Compound	Space group	Functional	Result
Sr3Pd4Al7	C2/m	DFT (r2SCAN)	NN Pd–Al separation 2.48 Å; NN Sr–Pd separation 3.11 Å
MnNi2Rh3	Cmmm	DFT (r2SCAN)	NN Ni–Rh separation 2.56 Å; NN Mn–Rh separation 2.59 Å
C8H11FN6O7	Cc	r2SCAN+rVV10	NN C–F separation 1.34 Å; shortest C–C distance 1.35 Å
RaMgGe	P4/nmm	DFT (r2SCAN)	NN Mg–Ge separation 2.86 Å; NN Ra–Ge separation 3.54 Å